First-principles data

DFT-HSE06 predicts that Be3MgTe4 (#121) has a computed minimum direct band gap of 2.76 eV.
DFT-HSE06 predicts that GeSeS (#142) has a computed minimum direct band gap of 2.87 eV.